Zn₅CdO₆ (space group Cm), -1.2% (100) biaxial strain by LDA => mean biaxial stress (tension positive) -2.627 GPa
PtW (space group P4/mmm), -1.5% uniaxial strain parallel to [110] by PBE => average strain perpendicular to the loading direction 0.593 %
ordered Ge₀.₃Si₀.₇ (space group R3m), -1.5% (0001) biaxial strain by PET-OMat-S (machine-learned potential) => total energy per atom referenced to zero strain 5.807 meV/atom, mean biaxial stress (tension positive) -2.994 GPa
PbHfO3 (space group Pbam) by PBE => conduction-band effective mass 0.34 mₑ
Hf₂ScKO₆ (space group Amm2) by PW91 => m_h* (harmonic average over directions) 1.786 mₑ
CrVO4-type TiSiO₄ by PBEsol => calculated bandgap energy 1.6 eV
HfSnSe4 (space group P4/mmm), at 1 GPa by PET-MAD-S 1.6 (machine-learned potential) => volume per atom 24 A^3/atom
InAl2BP4 (space group P3m1), +1.5% uniaxial strain along [0001] by PBEsol+D3(BJ) (remark: doubtful: the gap is so narrow that the bands may be crossed or inverted) => calculated bandgap energy 0.1 eV
ordered Sn₀.₇₅Ge₀.₂₅S₀.₂₅Se₁.₇₅, sheet, +2% in-plane biaxial strain by PBE+D3(BJ) (remark: doubtful) => E_vac − E_VBM 6.3 eV
ordered Sn₀.₂₅Si₀.₇₅C (space group P4̄3m), -3.6% uniaxial strain parallel to [111] by r2SCAN => min. optical phonon freq. at Γ (imag. as negative) 228.7 cm^-1, ε_∞ (isotropic average) 7.321, long-wavelength index of refraction (isotropic average) 2.706
FeBiSc₂O₆ (space group Cm) by PET-OMat-S (machine-learned potential) => Voigt–Reuss–Hill shear modulus 23.58 GPa, Young's modulus E in the Hill approximation 61.68 GPa, Hill-averaged Poisson ratio 0.308, speed of sound (longitudinal, polycrystalline) 4.518 km/s, speed of sound (shear waves, polycrystal) 2.380 km/s, Debye temperature from elastic constants 302.4 K
Bi5SbTe6 (space group P3m1) by GFN1-xTB (tight binding) => Voigt–Reuss–Hill shear modulus 25.31 GPa, Young's modulus E in the Hill approximation 68.08 GPa, c11 107.1 GPa, c12 40.51 GPa, c13 68.06 GPa, c33 96.01 GPa